{"formula": "amorphous SiO2 with a surface OH density of 4.1 nm⁻²", "case": "reaction O-SiMe2Cl* + H2O → O-SiMe2(OH)* + HCl (co-reactant's ligand exchange; following O-H* + SiMe2Cl2 → O-SiMe2Cl* + HCl; the grafted Si is bonded to one O of the surface), 1.45 nm² cell", "xc": "r2SCAN+rVV10", "remark": "one patch of a glass that a learned potential made; charges from the smooth valence density", "Bader charge of the reacting Si atom at the transition state [e]": 2.92, "Bader charge of the reacting Cl atom at the transition state [e]": -0.75}